Computed values

With RPBE, we obtain for a (001) slab of Sc3AsTe3 (P21/m, #11) (remark: on (001), O next to Sc, H to Sc and Te) a dissociative adsorption barrier of gas-phase H2O (RPBE) of 0.43 eV, an activation barrier Ea for H2O(ads) dissociation calculated with the RPBE functional of 0.95 eV, a H2O dissociation TS energy (RPBE) of 0.426 eV and a RPBE dissociative adsorption energy of H2O (adjacent fragments) of 0.20 eV.

Calculations on a (10-10) slab of InTi3N2 (P63/mmc, #194) with RPBE (remark: on (10−10), next to Ti) yield a dissociative adsorption barrier of gas-phase H2O (RPBE) of 0.01 eV, an activation barrier Ea for H2O(ads) dissociation calculated with the RPBE functional of 0.49 eV, a H2O dissociation TS energy (RPBE) of 0.01 eV and a RPBE dissociative adsorption energy of H2O (adjacent fragments) of -1.31 eV.

With RPBE, we obtain for a (01-18) slab of Ti3WC4 (R-3m, #166) (remark: on (01−18), O next to Ti, H to C and Ti) a dissociative adsorption barrier of gas-phase H2O (RPBE) of 0.18 eV, an activation barrier Ea for H2O(ads) dissociation calculated with the RPBE functional of 0.48 eV and a H2O dissociation TS energy (RPBE) of 0.175 eV.

With RPBE, we obtain for a (10-10) slab of Hf5Pb3B (P63/mcm, #193) (remark: on (10−10), with the saddle 0.01 eV below the gas) a dissociative adsorption barrier of gas-phase H2O (RPBE) of 0.00 eV.

Calculations on a (201) slab of Mg2Pt5Ge (Pbam, #55) with RPBE (remark: on (201), O next to Mg, H to Pt) yield a dissociative adsorption barrier of gas-phase H2O (RPBE) of 0.28 eV, an activation barrier Ea for H2O(ads) dissociation calculated with the RPBE functional of 0.81 eV, a H2O dissociation TS energy (RPBE) of 0.281 eV and a RPBE dissociative adsorption energy of H2O (adjacent fragments) of -0.36 eV.

Calculations on a (100) slab of Nb2NiAs (P21/m, #11) with RPBE (remark: on (100), O next to Nb, H to Nb and Ni) yield a dissociative adsorption barrier of gas-phase H2O (RPBE) of 0.13 eV, an activation barrier Ea for H2O(ads) dissociation calculated with the RPBE functional of 0.50 eV and a H2O dissociation TS energy (RPBE) of 0.13 eV.